compound, case, functional, remark, result
gas-phase reaction InMe3(NMe3) → InMe3 + NMe3, -, ωB97M(2)//PBE0-D3(BJ), this method missed its lab check, BDE at 298 K 83.9 kJ mol⁻¹
the gas-phase reaction In(allyl)Cl2 → InCl2 + allyl, -, CCSD(T)//PBE0-D3(BJ), not checked against measurements; the program warned about an electronic state, BDE at 298 K 199.5 kJ mol⁻¹
gas-phase reaction Hf(MeCp)F3 → Hf(MeCp)F2 + F, -, PBE0-D3(BJ), not checked against measurements, BDE at 298 K 633.6 kJ mol⁻¹; reaction entropy at 298 K and 1 bar 143 J/(mol K)
gas-phase reaction Se(CF3)Cl → SeCl + CF3, -, ωB97M-V//PBE0-D3(BJ), -, "BDE at 298 K 247.7 kJ mol⁻¹; free energy change ΔG for the reaction at 298 K, 1 bar 200 kJ mol⁻¹; free energy change ΔG for the reaction at 500 K, 1 bar 166 kJ mol⁻¹; free energy change ΔG for the reaction at 700 K, 1 bar 134 kJ mol⁻¹"
gas-phase reaction BH2(OEt) → BH2 + OEt, -, ωB97M(2)//PBE0-D3(BJ), not checked against measurements, BDE at 298 K 590.2 kJ mol⁻¹
gas-phase reaction Ag(hfac)(thf) → Ag(hfac) + THF, "hfac: hexafluoroacetylacetonato, thf: tetrahydrofuran", ωB97M-V//PBE0-D3(BJ), not checked against measurements, "BDE at 298 K 76.3 kJ mol⁻¹; free energy change ΔG for the reaction at 298 K, 1 bar 28 kJ mol⁻¹; free energy change ΔG for the reaction at 500 K, 1 bar -9 kJ mol⁻¹; free energy change ΔG for the reaction at 700 K, 1 bar -45 kJ mol⁻¹"
gas-phase reaction BMe2(NCO) → BMe2 + NCO, -, ωB97M-V//PBE0-D3(BJ), not checked against measurements, "BDE at 298 K 572.1 kJ mol⁻¹; free energy change ΔG for the reaction at 298 K, 1 bar 523 kJ mol⁻¹; free energy change ΔG for the reaction at 500 K, 1 bar 487 kJ mol⁻¹; free energy change ΔG for the reaction at 700 K, 1 bar 451 kJ mol⁻¹"
gas-phase reaction BHI2 → BI2 + H, -, ωB97M-V//PBE0-D3(BJ), not checked against measurements, "BDE at 298 K 430.2 kJ mol⁻¹; free energy change ΔG for the reaction at 298 K, 1 bar 395 kJ mol⁻¹; free energy change ΔG for the reaction at 500 K, 1 bar 371 kJ mol⁻¹; free energy change ΔG for the reaction at 700 K, 1 bar 346 kJ mol⁻¹"
gas-phase reaction ZnCl2(AsH3) → ZnCl2 + AsH3, -, r2SCAN-D4//PBE0-D3(BJ), not checked against measurements, BDE at 298 K 30.8 kJ mol⁻¹
gas-phase reaction CoCl(CO)4 → CoCl(CO)3 + CO, -, ωB97M-V//PBE0-D3(BJ), "this method missed its lab check; unsure, as CCSD(T) disagrees; a ground state's spin is unsure", "BDE at 298 K 1.1 kJ mol⁻¹; free energy change ΔG for the reaction at 298 K, 1 bar -52 kJ mol⁻¹; free energy change ΔG for the reaction at 500 K, 1 bar -88 kJ mol⁻¹; free energy change ΔG for the reaction at 700 K, 1 bar -124 kJ mol⁻¹"
the gas-phase reaction Ni(CO)3(N2) → Ni(CO)3 + N2, -, r2SCAN-D4//PBE0-D3(BJ), this method missed its lab check, BDE at 298 K 50.6 kJ mol⁻¹
gas-phase reaction TiCl3(OPh) → TiCl3 + OPh, -, PBE0-D3(BJ), not checked against measurements, BDE at 298 K 307.4 kJ mol⁻¹; reaction entropy at 298 K and 1 bar 167 J/(mol K)
gas-phase reaction CCl4 → CCl3 + Cl, -, PBE0-D3(BJ), -, BDE at 298 K 271.6 kJ mol⁻¹; reaction entropy at 298 K and 1 bar 157 J/(mol K)
gas-phase reaction ZnEt2(NHMe2) → ZnEt2 + HNMe2, -, r2SCAN-D4//PBE0-D3(BJ), not checked against measurements, BDE at 298 K 44.5 kJ mol⁻¹
gas-phase reaction B(CF3)Cl2 → BCl2 + CF3, -, r2SCAN-D4//PBE0-D3(BJ), not checked against measurements, BDE at 298 K 382.2 kJ mol⁻¹
gas-phase reaction Cr(PF3)5 → Cr(PF3)4 + PF3, -, CCSD(T)//PBE0-D3(BJ), -, BDE at 298 K 173.8 kJ mol⁻¹
gas-phase reaction WCl5Br → WCl5 + Br, -, ωB97M(2)//PBE0-D3(BJ), spin-orbit coupling is treated only roughly, BDE at 298 K 143.0 kJ mol⁻¹
gas-phase reaction LiEt → Li + Et, -, PBE0-D3(BJ), not checked against measurements, BDE at 298 K 146.8 kJ mol⁻¹; reaction entropy at 298 K and 1 bar 122 J/(mol K)
gas-phase reaction Ru(thd)2 → Ru(thd) + thd, "thd: 2,2,6,6-tetramethyl-3,5-heptanedionato", PBE0-D3(BJ), not checked against measurements; a ground state's spin is unsure, BDE at 298 K 458.2 kJ mol⁻¹; reaction entropy at 298 K and 1 bar 237 J/(mol K)
the gas-phase reaction SnMe3(NMe2) → SnMe2(NMe2) + Me, -, ωB97M-V//PBE0-D3(BJ), -, "BDE at 298 K 278.5 kJ mol⁻¹; free energy change ΔG for the reaction at 298 K, 1 bar 232 kJ mol⁻¹; free energy change ΔG for the reaction at 500 K, 1 bar 199 kJ mol⁻¹; free energy change ΔG for the reaction at 700 K, 1 bar 167 kJ mol⁻¹"
gas-phase reaction Zr(NMe2)3(OCH2CF3) → Zr(NMe2)3 + OCH2CF3, -, ωB97M-V//PBE0-D3(BJ), not checked against measurements, "BDE at 298 K 503.9 kJ mol⁻¹; free energy change ΔG for the reaction at 298 K, 1 bar 449 kJ mol⁻¹; free energy change ΔG for the reaction at 500 K, 1 bar 408 kJ mol⁻¹; free energy change ΔG for the reaction at 700 K, 1 bar 367 kJ mol⁻¹"
gas-phase reaction SnEt3 → SnEt2 + Et, -, CCSD(T)//PBE0-D3(BJ), -, BDE at 298 K 149.9 kJ mol⁻¹
gas-phase reaction GeMe3(NH2) → GeMe3 + NH2, -, r2SCAN-D4//PBE0-D3(BJ), not checked against measurements, BDE at 298 K 348.6 kJ mol⁻¹
the gas-phase reaction Cu(acac)(vtms) → Cu(acac) + SiMe3(vinyl), "acac: acetylacetonato, vtms: vinyltrimethylsilane", CCSD(T)//PBE0-D3(BJ), -, BDE at 298 K 182.7 kJ mol⁻¹